Simulation summary

According to RPBE, O at the Σ19 (116)[1-10] symmetric tilt grain boundary in bcc W (one solute atom per 0.62 nm²) (remark: the same calculation in r2SCAN missed its lab check) has a ΔE_seg for the lowest-energy segregation site, bulk W interstitial reference (negative = attractive) of -3.33 eV.